First-principles data

atomic N on the Si-terminated MnP-type RhSi(011) surface, axes b < a < c, the most weakly bound atom of an adsorbed layer of 10.1 N atoms/nm² (8 per cell), with the others left on the surface, most stable site by rev-vdW-DF2 (remark: metastable, as a structure with a displaced host atom lies over 1 eV lower) → N local vibrational mode (LVM) frequency, lowest of three, host frozen 405 1/cm, wavenumber ν̃ of the second highest of three localised nitrogen vibrations in a static lattice 453 1/cm, N vibrational frequency (highest of three modes, frozen lattice) 713 1/cm
amorphous Ga-Zn oxide (Ga:Zn = 1:2), O atom (bonded to 1 Ga and 2 Zn; 3.39 Å from the defect) at interstitial H (charge -1; as H on metal; nearest metals Zn at 1.7 Å, Zn at 1.8 Å, Zn at 1.9 Å, Zn at 2.6 Å and Zn at 3.3 Å) by r2SCAN (remark: such values missed their lab check; a learned potential made the glass; usually not the lowest form at this charge) → ¹⁷O quadrupolar coupling constant C_Q 4.00 MHz, quadrupolar asymmetry parameter η_Q 0.63
cubic KTaO3 [No. 221], cubic perovskite structure, in tension along [111], other stresses relaxed by PBEsol (remark: not checked against measurements; in r2SCAN an instability sets in before the peak) → engineering tensile strain at peak stress 47.5 %
reaction Sc(Me-amd)3(g) + SiH3CH3(g) → ScSi(s) + 3 C2H4(g) + 6 HCN(g) + 11/2 H2(g) + CH4(g), Me-amd: N,N'-dimethylacetamidinate by optB88-vdW//rev-vdW-DF2 (remark: this method missed its lab check, putting depositions too far uphill) → E_elec(products) − E_elec(reactants) 13.99 eV, reaction free energy at 200 °C with each gas at 1 bar 3.29 eV, reaction free energy at 300 °C with each gas at 1 bar 1.40 eV, reaction free energy at 400 °C with each gas at 1 bar -0.49 eV
amorphous oxide of Ga and Zn in the atomic ratio 5:1, O atom (bonded to 3 Ga; 3.47 Å from the defect) at interstitial H (charge -1; as a hydroxyl; nearest metals Ga at 2.3 Å, Ga at 2.5 Å, Ga at 2.6 Å, Zn at 2.7 Å and Ga at 2.9 Å) by r2SCAN (remark: such values missed their lab check; a learned potential made the glass; metals trap two of the electrons) → ¹⁷O quadrupolar coupling constant C_Q 5.15 MHz, quadrupolar asymmetry parameter η_Q 0.44
the gas-phase dissociative electron attachment e⁻ + Mg(NH2)(NHtBu) → Mg(NHtBu) + NH2⁻ by r2SCAN-D4//ωB97X-D3(BJ) (remark: not checked against measurements) → thermochemical threshold at 0 K 2.83 eV
(101) surface of α-cristobalite SiO2 with 4.9 Q³ silanols per nm², reaction B-O-H* + GaMe3 → B-O-GaMe2* + CH4 (next cycle's ligand exchange; following O-H* + BCl3 → O-BCl2* + HCl and then O-BCl2* + H2O → O-BCl(OH)* + HCl and then O-BCl(OH)* + H2O → O-B(OH)2* + HCl; the grafted B is bonded to one O of the surface), 1.63 nm² cell by transition-state theory on HSE06-D3(BJ)//r2SCAN+rVV10 (remark: r2SCAN+rVV10 missed its lab check on barriers) → log10 of the reaction rate per free site (s⁻¹) from the gas phase at 1 Torr and 100 °C -3.0, log10 of the reaction rate per free site (s⁻¹) from the gas phase at 1 Torr and 200 °C -2.4, log10 of the reaction rate per free site (s⁻¹) from the gas phase at 1 Torr and 300 °C -2.0, log10 of the reaction rate per free site (s⁻¹) from the gas phase at 1 Torr and 400 °C -1.6, lg(k/s⁻¹) for passage over the barrier from the adsorbed state at 100 °C -0.5, lg(k/s⁻¹) for passage over the barrier from the adsorbed state at 200 °C 2.3
reaction of H2SO5 with SiHF-Si in aqueous solution (Si-Si bond oxidation, (100)-like edge of a Si10 cage cluster capped with H), 3 further explicit waters, etchant at 1 mol/L, its parts already together, multistep oxidation by ωB97M-V/SMD//B3LYP-D4 (remark: this method missed its lab check) → relative electronic energy of the pre-reactive complex (separated reactants set to zero) -29.0 kJ/mol, E_elec rel. to isolated reactants (TS1, Si-O formation/H transfer) 34.4 kJ/mol, E_el(adduct intermediate) − E_el(separated reactants) 28.5 kJ/mol, E_el(TS2) − E_el(separated reactants) for Si-O bond formation, Si-Si and O-O bond cleavage and H transfer 32.8 kJ/mol, electronic energy of the exit-channel complex relative to the separated-reactant asymptote -544.9 kJ/mol